Crystal & Theory & Result \\
\hline
film of V$_{3}$Sn(111) (Pm$\bar{3}$n) on MoGe$_{2}$(001) (Pnma) & r2SCAN+rVV10 & W$_{sep}$ 4.45 J m-2; smallest cross-interface atomic separation 2.39 Å; ΔΦ (film relative to the substrate) -0.24 eV \\
film of CoSi(100) (P2$_{1}$3) on WSi$_{2}$(001) (I4/mmm) & r2SCAN+rVV10 & W$_{sep}$ 3.94 J m-2; smallest cross-interface atomic separation 2.17 Å; ΔΦ (film relative to the substrate) 0.00 eV \\
film of CdSiAs$_{2}$(110) (I$\bar{4}$2d) on La$_{2}$O$_{2}$S(01$\bar{1}$1) (P$\bar{3}$m1) & r2SCAN+rVV10 & W$_{sep}$ 0.55 J m-2; smallest cross-interface atomic separation 1.66 Å; dipole-induced potential shift at the interface 1.28 eV \\
film of CoSi$_{2}$(111) (Fm$\bar{3}$m) on YNi$_{2}$(111) (Fd$\bar{3}$m) & r2SCAN+rVV10 & W$_{sep}$ 3.70 J m-2; smallest cross-interface atomic separation 2.23 Å; ΔΦ (film relative to the substrate) 1.48 eV \\
film of Ba$_{3}$SiO$_{5}$(001) (I4/mcm) on HfZrO$_{4}$(001) (P2$_{1}$) [ferroelectric hafnia (100)] & r2SCAN+rVV10 & W$_{sep}$ 1.69 J m-2; smallest cross-interface atomic separation 2.01 Å; dipole-induced potential shift at the interface -3.75 eV \\
Co(0001)/delafossite-type PdCoO$_{2}$(01$\bar{1}$2) stack & r2SCAN+rVV10 & W$_{sep}$ 2.60 J m-2; work of adhesion W$_{ad}$ (at most 2γ_metal) 2.60 J m-2; equilibrium wetting angle θ$_{eq}$ 89 deg; interface distance d$_{int}$ 1.67 Å \\
film of BaSrTi$_{2}$O$_{6}$(110) (I4mm) [perovskite (100)] on NaN$_{3}$(01$\bar{1}$2) (R$\bar{3}$m) & r2SCAN+rVV10 & W$_{sep}$ 0.78 J m-2; smallest cross-interface atomic separation 2.31 Å; dipole-induced potential shift at the interface 1.30 eV \\
film of AlInP$_{2}$(100) (P$\bar{4}$m2) [zincblende (110)] on LaCuOSe(102) (P4/nmm) & r2SCAN+rVV10 & W$_{sep}$ 1.06 J m-2; smallest cross-interface atomic separation 1.79 Å; dipole-induced potential shift at the interface 1.32 eV \\